Crystal & Case & Functional & Remark & Shortest Cl–host distance [Å] & Coordination number of Cl \\
\hline
added chlorine atom in amorphous Ta50N32O18 & ground-state site, average across supercells & DFT-r2SCAN & a most stable site has a host atom moved to another place, and a lower one may have been missed; a learned potential made the glass & 2.49 & 5.7 \\